First-principles data

Calculations on monoclinic NiSn2P3 in Cm with PET-OMat-S (machine-learned potential) yield a formation enthalpy of -0.10 eV per atom.

With PET-OMat-S (machine-learned potential), we obtain for tetragonal Ag6CdGe in P4/mmm a formation enthalpy of 0.02 eV per atom.

Calculations on tetragonal PrRhNiSnSb in P4/nmm with GGA-PBEsol yield a formation enthalpy of -0.71 eV per atom.

Calculations on orthorhombic HfScRu in Pmmm with r2SCAN-L yield a formation enthalpy of -0.46 eV per atom.